First-principles data

formula	space group	system	functional	remark	result
Mo2STe3	C2/m	sheet, 1 layer	r²SCAN+rVV10	doubtful	conduction band minimum below the vacuum level 4.25 eV
Y6Se2S3	C2/m	Lu substituting for Y (next to 6 S), 1 in 18	DFT (r2SCAN)	-	substitutional energy 0.43 eV
K$_2$HfPoO$_6$	Fm$\bar{3}$m, No. 225	-	DD-r²SCANH	-	computed energy of the lowest unoccupied state relative to the highest occupied state 2.901 eV
GeCu$_2$O$_4$	C2/c, No. 15	F substituting for O (FO), 1 in 16	PBEsol0	-	computed widest band gap in the vicinity of the Fermi level 2.269 eV; computed energy of the lowest unoccupied state relative to the highest occupied state 0.000 eV
V$_3$W$_6$Cr$_2$	C2/m, No. 12	(110) surface, 4.2 Å film	hybrid DFT (HSE06)	-	work function 4.62 eV
Mg$_5$Bi	P$\bar{6}$2m, No. 189	(10$\bar{1}$0) surface, 9.6 Å film	AM05	-	work function 2.89 eV
ZrNbMoN$_3$	P$\bar{3}$m1, No. 164	Sn substituting for Mo (SnMo), 1 in 8	hybrid DFT (HSE06)	-	substitutional energy 2.98 eV
Ga2Al2PAs3	Fmm2	neutral Al vacancy, 40-atom cell, from the pure elements	DFT (PBEsol)	-	ΔE$_f$ 4.07 eV